DFT results

## Ru3WNi2Cu2Al8 in Fmmm
PET-OMat-S (machine-learned potential) results
remark: doubtful: the cell and its end members may not have kept one structure
ΔE_mix vs. Pmmm Ru2NiCuAl4 and Pmmm W2NiCuAl4: 67.51 meV per atom